DFT results

PET-MAD-S 1.6 (machine-learned potential) predicts that GeSe2 (germanium diselenide) (space group I-42d) has an average volume per atom of 28.1 Å³/atom.
PET-OMat-S (machine-learned potential) predicts that Ru2CuAl2 (space group I4mm) has a second-order elastic constant C44 of 108.9 GPa, a Voigt-Reuss-Hill Poisson ratio ν_VRH of 0.309, a longitudinal sound velocity vl (polycrystalline) of 5.927 km/s, a polycrystalline transverse sound velocity of 3.117 km/s and a θD from the mean sound velocity of 437.4 K.
WC predicts that YSe2 (yttrium diselenide) (space group Immm) (remark: doubtful) has an optical reflectance for 589 nm light of 22.43 %, a real refractive index (589 nm) of 2.669 and an Im(ñ) at 589 nm of 0.549.
DFT-PBEsol gives NbAl (space group I41/amd) an enthalpy of formation of -0.20 eV atom⁻¹.
DFT-r2SCAN predicts that Ba2Ag2In (space group Immm) has an electronic density of states near the Fermi level (within about 0.4 eV) of 0.584 states/eV per atom.
DFT-PBEsol gives Zr2CuP2 (space group P63/mmc) an electronic density of states near the Fermi level (within about 0.4 eV) of 0.444 states/eV per atom, an isotropic shear modulus μ (Hill approximation) of 77.14 GPa, a Young's modulus E in the Hill approximation of 198.7 GPa, a second-order elastic constant C11 of 265.9 GPa, a second-order elastic constant C12 of 121.6 GPa and a second-order elastic constant C13 of 115.8 GPa.
DFT-PBEsol gives Zr4In2AlGa (space group Cmmm) ((2,2) superlattice) (remark: doubtful: the k-mesh, or the interpolation on it, may be too coarse) an electronic density of states near the Fermi level (within about 0.4 eV) of 0.673 states/eV per atom.
DFT-r2SCAN predicts that Mg2PdAl (space group P63/mmc) has an electronic density of states near the Fermi level (within about 0.4 eV) of 0.299 states/eV per atom.
DFT-r2SCAN predicts that V2Pd (space group P4/nmm) (remark: doubtful: two programs disagree under PBEsol) has a real refractive index (589 nm) of 3.554, an Im(ñ) at 589 nm of 4.287 and a real refractive index (193 nm) of 0.939.
rMS-RPBEl predicts that CsBiTe2 (space group R3m) (remark: doubtful) has a hole effective mass (harmonic mean over directions) of 1.715 mₑ.
DFT-PBEsol predicts that Ta3W3Au2 (space group R32) ((1,1) superlattice) has an average volume per atom of 16.6 Å³/atom.
DFT-r2SCAN gives Sr2MnZnO2S2 (space group P3m1) a calculated Eg of 1.64 eV.
DFT-r2SCAN gives Co2InS2 (space group I4/mmm) an electronic density of states near the Fermi level (within about 0.4 eV) of 0.592 states/eV per atom, a spin polarisation near the Fermi level of 26.14 % and a maximum local spin moment of 0.878 μB.
PET-MAD-S 1.6 (machine-learned potential) gives Sr2Pt4SnGeSi2 (space group P-4m2) ((1,1) superlattice) an average volume per atom of 19.8 Å³/atom.
DFT-PBEsol predicts that BaPdAgBiSb (space group Pma2) ((2,2) superlattice) has an average volume per atom of 25.8 Å³/atom.
HSE12s predicts that a sheet of Mn2SSe2 (two layers, parallel, Se over S) has a calculated Eg of 0.00 eV.